Within optB88-vdW on rev-vdW-DF2 geometries, an ordered monolayer of the alcohol C8H18O (R-OH → RO* + H*, R = octyl, H* on a surface anion) on clean monoclinic HfO₂(1̄11) (remark: this kind of calculation missed its lab check; at one density or more, protons moved, so the layer isn't quite the equation's product) is found to have an optimal packing density in terms of energy per molecule, comparing 2.29 and 4.58 of 2.29 molecules/nm².